Simulation summary

According to DFT-r2SCAN, gallium sesquioxide (No. 12) (beta gallium oxide type, a longest, b shortest, beta = 104 deg, stretched along [101] with all other strains free to relax) has a volume strain εV in tension at ε = 1% of 0.3 %, a volume strain εV in tension at ε = 2.5% of 0.8 %, a volume strain εV in tension at ε = 5% of 1.6 %, a volume strain εV in tension at ε = 7.5% of 2.5 %, a volume strain εV in tension at ε = 8.8% of 3.0 % and a volume strain εV in tension at ε = 10% of 3.7 %.

According to DFT-r2SCAN, titanium(III) nitride (No. 225) (biaxial tension, εxx = εyy, σzz = 0, z ⊥ (110)) (remark: run without spin, though a magnetic state lies lower at the highest stress) has a ΔV/V0 at 0.8% biaxial strain of 1.1 %, a ΔV/V0 at 2% biaxial strain of 2.9 %, a ΔV/V0 at 4% biaxial strain of 5.9 %, a ΔV/V0 at 6% biaxial strain of 8.9 % and a ΔV/V0 at 8% biaxial strain of 12.2 %.

At the DFT-r2SCAN level, gallium mononitride (No. 186) (WZ structure, constant hydrostatic P = 8 GPa, (0001)[1-100] shear loading, other σij relaxed, stress and strain referenced to the unsheared crystal at P) shows a ΔV/V0 at shear strain γ = 21% of -1.1 %, a ΔV/V0 at shear strain γ = 24.5% of -1.7 %, a ΔV/V0 at shear strain γ = 28% of -2.3 %, a ΔV/V0 at shear strain γ = 31.5% of -2.9 % and a ΔV/V0 at shear strain γ = 35% of -3.6 %.

According to DFT-r2SCAN, cobalt disilicide (No. 225) (fluorite lattice, [100] tensile loading under constant 8 GPa hydrostatic confinement, all other strains free to relax, stress and strain as increments from the hydrostatic preload) (remark: run without spin, though a magnetic state lies lower at the highest stress; past the first instability in r2SCAN) has a volume strain εV in tension at ε = 30% of 10.0 %, a volume strain εV in tension at ε = 32.5% of 11.3 %, a volume strain εV in tension at ε = 35% of 12.5 %, a volume strain εV in tension at ε = 37.5% of 13.9 %, a volume strain εV in tension at ε = 40% of 15.2 % and a volume strain εV in tension at ε = 42.5% of 16.6 %.

At the DFT-r2SCAN level, titanium disilicide (No. 70) (C54-type structure, setting with b < a < c, sheared along [0-11] on the (011) plane, remaining stresses relaxed to zero) shows a ΔV/V0 at shear strain γ = 1.4% of -0.1 %, a ΔV/V0 at shear strain γ = 3.5% of -0.2 %, a ΔV/V0 at shear strain γ = 7% of -0.2 %, a ΔV/V0 at shear strain γ = 10.5% of 0.0 %, a ΔV/V0 at shear strain γ = 14% of 0.2 % and a ΔV/V0 at shear strain γ = 17.5% of 0.6 %.

According to DFT-r2SCAN, lithium metatantalate (No. 161) (LiNbO3 prototype, uniaxial deformation normal to the (0001) plane, zero transverse strain) has a volume strain εV in tension at ε = 1.2% of 1.2 %, a volume strain εV in tension at ε = 3% of 3.0 %, a volume strain εV in tension at ε = 6% of 6.0 % and a volume strain εV in tension at ε = 9% of 9.0 %.

At the DFT-r2SCAN level, an ordered substitutional alloy with C occupying 1/32 of the Si sites in elemental silicon (No. 227) (neutral Si31C supercell, space group I-43m, (111)[11-2] shear, all other stress components relaxed) shows a ΔV/V0 at shear strain γ = 42% of -7.3 %.

At the DFT-PBEsol level, Fe (Im-3m) (in shear on (110) along [1-11], other stresses relaxed) shows a ΔV/V0 at shear strain γ = 1.4% of 0.0 %, a ΔV/V0 at shear strain γ = 3.5% of 0.0 %, a ΔV/V0 at shear strain γ = 7% of 0.2 %, a ΔV/V0 at shear strain γ = 10.5% of 0.6 %, a ΔV/V0 at shear strain γ = 14% of 1.1 % and a ΔV/V0 at shear strain γ = 17.5% of 1.5 %.